Simulation summary

CrAl12 [Im-3], (001) surface, 7.5 Å film by DFT-r2SCAN -> γ<sub>surf</sub> 1.15 J m-2